Calculated properties

HoWO₄Cl [P4/nmm, tetragonal] (U: 5, valence: 3) was studied in r²SCAN+U, with Ho³⁺ and U = 5 eV, where its position of the highest occupied 4f level (r2SCAN+U) equals -2.4 eV and its lowest empty 4f level in r2SCAN+U equals 5.5 eV. SeS3 [P21] was studied in DFT-r2SCAN, where its bulk modulus K equals 6 GPa. Rb2BiNbO6 [Amm2] was studied in DFT-HSE06, where its computed VBM–CBM gap equals 0.26 eV. Co₇NiSi₁₆ [Fm-3m, cubic] was studied in DFT-r2SCAN, where its total magnetic moment per atom equals 0.00 μB per atom. The (111) surface of NaPtGa₂ [Pnma, orthorhombic] was studied in r²SCAN+rVV10, where its work function equals 3.68 eV. Within r²SCAN+rVV10, Cs₂NiTeS₂ [P2₁/m, monoclinic] is found to have a cell volume per atom of 32.3 Å3/atom. Rb₃As₂Br₉ [P-3m1, trigonal] was studied in r²SCAN+rVV10, where its bulk modulus K equals 18 GPa. Na₂Si₄O₉ (sodium tetrasilicate) [P2₁/c, monoclinic] (element: Si) was studied in an NMR calculation (GIPAW in r²SCAN-L, calibrated on measured shifts), where its mean ²⁹Si isotropic chemical shift δ_iso equals -97 ppm. MgB₂S₄ [P4₂/m, tetragonal] was studied in DFT-HSE06, where its computed VBM–CBM gap equals 3.69 eV. Within DFT-r2SCAN, NaBa₄B₃N₆ [Im-3m, cubic] is found to have a ΔH_f of -1.19 eV/atom. Within the study of adsorption in the RPA (on RPBE's orbitals and structures), the (001) surface of ThPd₅Ga₂ [I4/mmm, tetragonal] (sites: 2) is found to have a RPA site-preference energy of CO (top minus best other site) of 0.10 eV. Within DFT-r2SCAN, BaSr2O3 [Immm] is found to have a modulus of elasticity in shear of 49 GPa and an elastic modulus (E) of 124 GPa. Within HSE06, as a correction to r²SCAN+rVV10, the (010) surface of K₂AlAsS [Pbam, orthorhombic] (atoms: as cut) is found to have an ionization energy I from DFT-HSE06 of 3.14 eV and a HSE06 electron affinity of 0.50 eV. Within DFT-HSE06, Be₄PaN₄ [I4/m, tetragonal] is found to have a computed lowest direct bandgap of 1.86 eV. Within r²SCAN with the RPA's correction, a neutral palladium vacancy (V_Pd) in Pd₂Ag [I4/mmm, tetragonal] is found to have a RPA-corrected E_f(V_Pd) of 1.58 eV. Within DFT-r2SCAN, the (111) surface of Zr3SnO8 [P-43m] is found to have a γ_surf of 1.29 J/m^2.